We ran hybrid DFT (HSE06) on Mg on B's site next to N on B's site in h-BN [P63/mmc] (at the measured lattice, charge +2, spin 1/2, about C1 symmetry) and found that its net spin on all the B atoms is 0.02 electrons, its net spin on all the Mg atoms is 0.00 electrons and its net spin on all the N atoms is 0.98 electrons.
We ran DD-PBE0 on HSE06 geometries on the B_C–Be_Si pair in 4H-silicon carbide (4H phase, S = 1/2 center at the Si h site and C k site, net charge 0 e, local symmetry close to Cs) (remark: this charge is never the stable one; probably depends on the cell's size) and found that its net spin on all the B atoms is 0.13 electrons, its net spin on all the Be atoms is 0.01 electrons, its net spin on all the C atoms is 0.77 electrons and its net spin on all the Si atoms is 0.09 electrons.